DFT results

compound & symmetry & method & mean electron mass [m_e] \\
\hline
Zn$_5$Se$_4$Te & Imm2 & PBEsol & 0.09 \\